r2SCAN+rVV10 gives the reaction O-Ti(OMe)3* + H2O → O-Ti(OH)(OMe)2* + MeOH (co-reactant's ligand exchange; following O-H* + Ti(OMe)4 → O-Ti(OMe)3* + MeOH; the grafted Ti is bonded to one O and one OH of the surface) on anatase TiO2(001) surface hydroxylated with 4.7 singly coordinated (terminal) OH per nm² (surface cell area 1.28 nm²) (remark: this method missed its lab check on barriers; a higher saddle may lie on the way; the barrier may be largely the molecule's release from another site; the saddle covers only a later part of the step; the saddle covers only part of the step) a reverse barrier from the adsorbed products of 0.01 eV.
r2SCAN+rVV10 gives the ligand transfer Cl* + Sn(acac)2 → acac* + SnCl(acac), which hands acac to a top Ni atom (originally bonded to 5 Cl) on (10-14) NiCl2 surface (surface unit cell of 1.44 nm²) (remark: not checked against measurements) a reaction energy at infinite separation of both reactants and products of -0.31 eV.
optB86b-vdW on r2SCAN geometries predicts that Ge at an interstitial site (Ge_i) in HfN (space group Fm-3m) (remark: not checked against measurements; it pushes an atom of N off its site) has a heat of solution of Ge from bulk germanium of 8.56 eV.
r2SCAN+rVV10//rev-vdW-DF2 predicts that MoF6 adsorbed on Mo(110) with a precoverage of 10.7 CO nm⁻² (1.12 nm² surface supercell) (remark: the same calculation in rev-vdW-DF2 missed its lab check on clean surfaces) has a chemisorption or physisorption energy (negative if bound) of -1.03 eV and a weakening of adsorption relative to the clean surface (positive if weaker) of 2.34 eV.